crystal; symmetry; case; theory; calculated Eg (direct) [eV]; observed
antifluorite Mg2Ge; Fm-3m; -; rSCAN; 1.608; smallest direct gap = 1.64 eV (antifluorite, E0 transition at k = 0, tentative assignment, electroreflectance)
BeCdSe2(010) surface; Pna21, #33; t_film = 11.9 Å; HSE12s; 3.221; -